DFT results

At the DD-PBE0 on HSE06 geometries level, a pair made of Mg on the Ga site and Mn on the Ga site in hexagonal gallium nitride (charge -1, spin 2, about Cs symmetry, nucleus: Mn with 4 N at 1.89 to 2.02 Å, part of the defect and with the most spin) (remark: not checked against measurements) shows a quadrupole coupling eQVzz/h of ⁵⁵Mn of 55.7 MHz.